Calculated properties

Formula	Symmetry	System	Method	Atomic volume [A^3/atom]
In3GaS3Se3	R3	biaxially strained by -2% in the (0001) plane	HSE06	22.3